We ran r2SCAN on TlAgSe in Pnma and found that its electron effective mass is 0.27 electron masses.
When Sr₂Cd₂As₃ in C2/m is calculated with r²SCAN+rVV10, the electron effective mass is 0.24 electron masses.
We ran r2SCAN on RbAgTe in Pnma and found that its electron effective mass is 0.14 electron masses.
When KAg₃Se₂ in C2/m is calculated with r2SCAN, the electron effective mass is 0.16 electron masses.
Experimentally, WO3 (P21/c) has an electron mass of 0.9 m_e (298 K, approximate value). When alpha-tungsten(VI) oxide in P4/nmm is calculated with r²SCAN+D4, the electron effective mass is 0.29 electron masses.
We ran r²SCAN+U+rVV10 on RbVBr₃ in P6₃/mmc and found that its electron effective mass is 4.76 electron masses.
When NaLaPdO₃ in C2/m is calculated with r2SCAN, the electron effective mass is 0.50 electron masses.
We ran r²SCAN+rVV10 on I-copper tungsten selenide and found that its electron effective mass is 1.68 electron masses.
When TaNS in Pmmn is calculated with r²SCAN+D4, the electron effective mass is 0.54 electron masses.
When TlCrS₂ in R3m is calculated with r²SCAN+rVV10, the electron effective mass is 0.49 electron masses.
When AgMgScI₆ in R3 is calculated with r²SCAN+rVV10, the electron effective mass is 2.21 electron masses.
When CaCdSi2O6 in C2/c is calculated with r2SCAN, the electron effective mass is 0.45 electron masses.